DFT results

* Mg5VRh6 (Cmmm), (010) surface, 6.5 Å film: r2SCAN+rVV10 average DOS within approximately ±0.2 eV of the Fermi level 0.556 states/eV per atom
* orthorhombic Nb$_3$B$_4$(010) surface (Immm, orthorhombic), 8.2 Å thick film: BEEF-vdW average DOS within approximately ±0.2 eV of the Fermi level 0.541 states/eV per atom
* tetragonal BaPdGe$_3$(100) surface (I4mm, tetragonal), 4.5 Å thick film: HSE12s average DOS within approximately ±0.2 eV of the Fermi level 0.491 states/eV per atom
* tetragonal Hf$_2$AgCu(110) surface (P4mm, tetragonal), 11.7 Å thick film: DFT-r2SCAN average DOS within approximately ±0.2 eV of the Fermi level 0.580 states/eV per atom
* rhombohedral Fe$_4$Ni(0001) surface (R-3m, rhombohedral), 10.0 Å thick film: SOGGA average DOS within approximately ±0.2 eV of the Fermi level 1.310 states/eV per atom, spin polarization near E$_F$ -73.42 %, maximum local spin moment 2.694 μ_B
* TiSe2 (P-3c1), sheet, 2 layers: r2SCAN+D3(BJ) average DOS within approximately ±0.2 eV of the Fermi level 0.123 states/eV per atom
* MgLa4Cu (P4/mmm), (110) surface, 10.4 Å film: DFT-HSE06 average DOS within approximately ±0.2 eV of the Fermi level 1.015 states/eV per atom
* tetragonal ZrPt$_7$Ge$_2$ (I4/mmm, tetragonal): r2SCAN+D3(BJ) average DOS within approximately ±0.2 eV of the Fermi level 0.243 states/eV per atom
* trigonal TiNbNi$_2$Zn$_2$(10-10) surface (P-3m1, trigonal), 14.7 Å thick film: HSE12 average DOS within approximately ±0.2 eV of the Fermi level 0.397 states/eV per atom
* BaMg, slab model of the (101) surface, thickness ≈ 12 Å: DFT-HSE06 average DOS within approximately ±0.2 eV of the Fermi level 0.831 states/eV per atom
* MnAl2Ge (Cmcm), (001) surface, 11.8 Å film: DFT-HSE06 average DOS within approximately ±0.2 eV of the Fermi level 0.388 states/eV per atom, spin polarization near E$_F$ -15.68 %, maximum local spin moment 3.005 μ_B
* Hf6CuTe2 (P-62m), (10-10) surface, 6.5 Å film: DFT-HSE06 average DOS within approximately ±0.2 eV of the Fermi level 0.852 states/eV per atom